Computed values

cesium barium antimonide CsBaSb in Pnma by r²SCAN+rVV10 (remark: without LO-TO splitting) → top optical phonon 114 cm-1